crystal  space group  theory  share of sunlight that a flat surface absorbs [%]  plasmonic quality −ε1/ε2 at 633 nm  reflectance at 633 nm [%]  transmittance of daylight through a film 10 nm thick [%]  contrast of the reflectance between polarisations at 633 nm [points]  ratio of the second-greatest to the greatest of the three principal plasma energies
ZrSiSe  P4/nmm  r2SCAN+rVV10  53  0.00  42  31  0  1
In₃TaF₆  P-31m  r2SCAN+rVV10  36  4.37  63  75  83  1